DFT results

When cubic double perovskite Sr₂MnTeO₆ is calculated with HSE06 hybrid DFT, the magnetic moment per atom is 0.00 Bohr magnetons per atom. When lutetium zinc iron oxide (LuZnFeO₄) (R3m) is calculated with r2SCAN+U, the magnetic moment per atom is 0.00 Bohr magnetons per atom. When sodium calcium selenide (Na₂CaSe₂) (Pbcn) is calculated with r2SCAN meta-GGA, the magnetic moment per atom is 0.00 Bohr magnetons per atom. When magnesium nickel titanium oxide (Mg₄Ni₂TiO₈) (I4/mmm) is calculated with r2SCAN+U, the magnetic moment per atom is 0.00 Bohr magnetons per atom. We ran r2SCAN+D4 on AgSO4 (P-1) and found that its magnetic moment per atom is 0.00 Bohr magnetons per atom. We ran r2SCAN+D4 on Y2HfO4Cl2 (I4/mmm) and found that its magnetic moment per atom is 0.00 Bohr magnetons per atom. When yttrium nickel boride (YNi₄B₄) (P4₂/n) is calculated with r2SCAN meta-GGA, the magnetic moment per atom is 0.00 Bohr magnetons per atom. We ran r2SCAN+U on Cr₂Si₂O₇ (P3̄1m) and found that its magnetic moment per atom is 0.00 Bohr magnetons per atom. We ran DFT (PBEsol) on the Ni-Rh-Ir compound NiRh₂Ir (I4̄m2) and found that its magnetic moment per atom is 0.11 Bohr magnetons per atom. We ran r2SCAN meta-GGA on Ti4Ta2Ni7 (R-3m) (remark: the magnetic order is undecided) and found that its magnetic moment per atom is 0.00 Bohr magnetons per atom. When sodium calcium vanadium fluoride (Na₂Ca₃V₂F₁₂) (C2/m) is calculated with r2SCAN+U, the magnetic moment per atom is 0.00 Bohr magnetons per atom. We ran r2SCANh on rocksaline MgWN₂ and found that its magnetic moment per atom is 0.00 Bohr magnetons per atom. When PdTeCl (Pnma) is calculated with HSEsol, the magnetic moment per atom is 0.00 Bohr magnetons per atom. When strontium nickel oxide (Sr₂NiO₃) (Cmcm) is calculated with r2SCAN meta-GGA, the magnetic moment per atom is 0.00 Bohr magnetons per atom. We ran HSE06+D3 on ZnAsO₂Br (P1) and found that its magnetic moment per atom is 0.00 Bohr magnetons per atom. When the Sm-Tl-Pb compound SmTlPb₂ (Cmcm) is calculated with r2SCAN meta-GGA (remark: 4f moments left out), the magnetic moment per atom is 0.00 Bohr magnetons per atom. We ran r2SCAN meta-GGA on manganese iron oxide (MnFeO₃) (Pnma) and found that its magnetic moment per atom is 0.00 Bohr magnetons per atom. When stannous chloride (Amm2) is calculated with r2SCAN+rVV10, the magnetic moment per atom is 0.00 Bohr magnetons per atom. We ran r2SCAN meta-GGA on yttrium beryllium boride (YBeB₂) (P6₃/mmc) and found that its magnetic moment per atom is 0.00 Bohr magnetons per atom. We ran r2SCAN+rVV10 on copper iron vanadium sulfide (CuFe₂VS₄) (Fmm2) and found that its magnetic moment per atom is 0.00 Bohr magnetons per atom. When rutile hafnium oxide (P4₂/mnm) is calculated with HSE06 hybrid DFT, the magnetic moment per atom is 0.00 Bohr magnetons per atom. When bismuth dioxide (Pna2₁) is calculated with r2SCAN meta-GGA, the magnetic moment per atom is 0.00 Bohr magnetons per atom. We ran r2SCAN+rVV10 on HgSnBr2F4 (I-4m2) and found that its magnetic moment per atom is 0.00 Bohr magnetons per atom. When TlF3 (Fd-3m) is calculated with r2SCAN meta-GGA, the magnetic moment per atom is 0.00 Bohr magnetons per atom.